Computed values

## low-density a-InGaZnO₄ model with ρ = 5.24 g·cm⁻³, O atom (neighbours Ga at 1.85 Å (which has 4 O), Ga at 1.93 Å (5 O), Zn at 2.12 Å (4 O), In at 2.25 Å (6 O); 3.6 Å from the defect) at an O vacancy (charge 0; the missing O was bonded to 2 In and 1 Ga; nearest metals In at 1.7 Å, In at 1.8 Å, Ga at 2.2 Å, Ga at 2.9 Å and In at 3.4 Å)
HSE06 ΔSCF on r2SCAN geometries results
remark: not checked against measurements; a learned potential made the glass
core-electron binding energy shift ΔCEBE of O 1s from the O mean in the defect-free film: -0.04 eV

## non-crystalline In–Ga–Zn oxide with [In]:[Ga]:[Zn] = 1:3:2, O atom (of a hydroxyl; neighbours Zn at 1.96 Å (which has 4 O), In at 2.11 Å (6 O); H at 0.985 Å; 0.98 Å from the defect) at an O vacancy holding two H (charge +2; as one H on metal and a hydroxyl; the missing O was bonded to 2 Ga and 1 Zn; nearest metals Ga at 1.7 Å, Zn at 1.9 Å, Ga at 2.5 Å, Ga at 3.1 Å and In at 3.5 Å)
HSE06 ΔSCF on r2SCAN geometries results
remark: a learned potential made the glass; without the cell's charged background, about 0.2 eV higher per unit of positive charge
core-electron binding energy shift ΔCEBE of O 1s from the O mean in the defect-free film: 1.03 eV

## non-crystalline In–Ga–Zn oxide with [In]:[Ga]:[Zn] = 1:1:4, O atom (neighbours Zn at 1.96 Å (which has 4 O), Zn at 2.04 Å (5 O), In at 2.07 Å (5 O), Zn at 2.08 Å (4 O); 2.49 Å from the defect) at interstitial H (charge -1; as H on metal; nearest metals Ga at 1.5 Å, Ga at 2.3 Å, Zn at 2.5 Å, Zn at 3.0 Å and Ga at 3.1 Å)
HSE06 ΔSCF on r2SCAN geometries results
remark: not checked against measurements; a learned potential made the glass; usually not the lowest form at this charge; without the cell's charged background, about 0.2 eV higher per unit of positive charge
core-electron binding energy shift ΔCEBE of O 1s from the O mean in the defect-free film: -0.66 eV

## amorphous oxide of In and Ga in the atomic ratio 1:2, O atom (neighbours Ga at 1.81 Å (which has 4 O), Ga at 1.87 Å (6 O), Ga at 1.93 Å (5 O)), quenched, defect-free, sample ID 2
LAK ΔSCF on r2SCAN geometries results
remark: not checked against measurements; a learned potential made the glass
core-electron binding energy shift ΔCEBE of O 1s from the O mean in the defect-free film: 0.24 eV